Calculated properties

Crystal; Case; Theory; Remark; ΔEB(O 1s) with respect to the pristine-film O average [eV]
underdense amorphous InGaZnO4 of density 5.53 g/cm³; "O atom (of a hydroxyl; neighbours Zn at 1.97 Å (which has 4 O), In at 2.19 Å (5 O), In at 2.43 Å (4 O); H at 0.981 Å; 0.98 Å from the defect) at interstitial H (charge -1; as a hydroxyl; nearest metals Zn at 2.4 Å, In at 2.5 Å, In at 2.5 Å, In at 2.6 Å and Ga at 2.9 Å)"; LAK ΔSCF on r²SCAN geometries; "a learned potential made the glass; it may ionize in a larger cell; metals trap two of the electrons, and in HSE06 such forms are almost never as stable as charge +1; without the cell's charged background, about 0.2 eV higher per unit of positive charge"; 1.50